Calculated properties

- WMoAgAl<sub>5</sub> intermetallic (P4/mmm, no. 123): DFT-PBEsol N(E) within ~0.2 eV of E<sub>F</sub> 0.189 states/eV per atom
- InSb (P4/mmm), at 1.5 GPa: DFT (r2SCAN) N(E) within ~0.2 eV of E<sub>F</sub> 0.495 states/eV per atom, Fermi-surface average of v<sub>F</sub> 11.18 10⁵ m/s
- InH2F (P4/mmm), -1% biaxial strain in the (001) plane: DFT-PBEsol N(E) within ~0.2 eV of E<sub>F</sub> 0.067 states/eV per atom, energy relative to the unstrained structure 1.256 meV per atom, mean biaxial stress (tension positive) -1.348 GPa
- Pt2Si (P63/mmc): DFT (r2SCAN) N(E) within ~0.2 eV of E<sub>F</sub> 0.386 states/eV per atom
- rutile VO2 (P42/mnm): DFT (LDA) N(E) within ~0.2 eV of E<sub>F</sub> 0.618 states/eV per atom, spin polarization near the Fermi level 64.61 %, max. atomic spin moment m<sub>s</sub> 0.759 Bohr magnetons
- L11 CuPt (R-3m, no. 166), ε<sub>biax</sub> = +1% in the (0001) plane: DFT (LDA) N(E) within ~0.2 eV of E<sub>F</sub> 0.409 states/eV per atom, Fermi-surface average of v<sub>F</sub> 7.503 10⁵ m/s, mean biaxial stress (tension positive) 4.508 GPa
- SbPbS<sub>2</sub> (P6<sub>3</sub>/mmc, no. 194): DFT-PBE N(E) within ~0.2 eV of E<sub>F</sub> 0.308 states/eV per atom
- WAg intermetallic (Cmmm, no. 65): DFT-PBEsol N(E) within ~0.2 eV of E<sub>F</sub> 0.666 states/eV per atom, Fermi-surface average of v<sub>F</sub> 5.763 10⁵ m/s
- C15 NbCo2 (Fd-3m): DFT-PBE N(E) within ~0.2 eV of E<sub>F</sub> 1.633 states/eV per atom, spin polarization near the Fermi level -1.58 %, max. atomic spin moment m<sub>s</sub> 0.063 Bohr magnetons
- W5Co (Cmmm), at 7.5 GPa: DFT-PBE N(E) within ~0.2 eV of E<sub>F</sub> 0.878 states/eV per atom, spin polarization near the Fermi level -18.09 %, max. atomic spin moment m<sub>s</sub> 1.220 Bohr magnetons
- Mo<sub>3</sub>SiO<sub>4</sub> (Imm2, no. 44), lattice parameters set to Ti<sub>3</sub>SiO<sub>4</sub> values: DFT-PBEsol N(E) within ~0.2 eV of E<sub>F</sub> 0.631 states/eV per atom
- PtAgCuAl (Pmmm), at 3 GPa: DFT-PBEsol N(E) within ~0.2 eV of E<sub>F</sub> 0.366 states/eV per atom, Fermi-surface average of v<sub>F</sub> 7.101 10⁵ m/s
- bismuth telluride (Bi<sub>2</sub>Te) (P4/nmm, no. 129), under an applied pressure of 1.5 GPa: r²SCAN+D3(BJ) N(E) within ~0.2 eV of E<sub>F</sub> 0.525 states/eV per atom
- SbBN<sub>2</sub> (P-6m2, no. 187): rVV10 N(E) within ~0.2 eV of E<sub>F</sub> 0.423 states/eV per atom
- HgCu2 (P-3m1): LAK N(E) within ~0.2 eV of E<sub>F</sub> 0.282 states/eV per atom
- lead silicide (Pb<sub>2</sub>Si) (Imm2, no. 44): DFT (r2SCAN) N(E) within ~0.2 eV of E<sub>F</sub> 0.169 states/eV per atom
- tantalum niobium carbide (TaNbC<sub>2</sub>) (R-3m, no. 166), ε<sub>biax</sub> = +3.6% in the (0001) plane: DFT (LDA) N(E) within ~0.2 eV of E<sub>F</sub> 0.373 states/eV per atom, Fermi-surface average of v<sub>F</sub> 6.998 10⁵ m/s
- tin tungsten telluride (SnWTe<sub>4</sub>) (P-6m2, no. 187), ε<sub>biax</sub> = +3% in the (0001) plane: r²SCAN+rVV10 N(E) within ~0.2 eV of E<sub>F</sub> 0.374 states/eV per atom
- O3-NiLiO<sub>2</sub>, ε<sub>biax</sub> = +2.4% in the (0001) plane: DFT-PBEsol N(E) within ~0.2 eV of E<sub>F</sub> 0.579 states/eV per atom, Fermi-surface average of v<sub>F</sub> 1.571 10⁵ m/s, spin polarization near the Fermi level 99.78 %, max. atomic spin moment m<sub>s</sub> 0.735 Bohr magnetons, energy relative to the unstrained structure 9.264 meV per atom, mean biaxial stress (tension positive) 7.667 GPa
- Fe3Sn (P63/mmc), no spin: PW91 N(E) within ~0.2 eV of E<sub>F</sub> 2.945 states/eV per atom
- SnSi<sub>4</sub>C<sub>3</sub>Ge<sub>2</sub> (R3m, no. 160): rev-vdW-DF2 N(E) within ~0.2 eV of E<sub>F</sub> 0.158 states/eV per atom
- Ba2HgCdO4 (P4/mmm): optB88-vdW N(E) within ~0.2 eV of E<sub>F</sub> 0.124 states/eV per atom
- B1 LuS: revPBE N(E) within ~0.2 eV of E<sub>F</sub> 0.411 states/eV per atom, Fermi-surface average of v<sub>F</sub> 9.505 10⁵ m/s
- magnesium manganese oxide (MgMnO<sub>2</sub>) (P4/mmm, no. 123): DFT-PBEsol (remark: not the ground state) N(E) within ~0.2 eV of E<sub>F</sub> 0.280 states/eV per atom, Fermi-surface average of v<sub>F</sub> 3.290 10⁵ m/s, spin polarization near the Fermi level -42.38 %, max. atomic spin moment m<sub>s</sub> 2.903 Bohr magnetons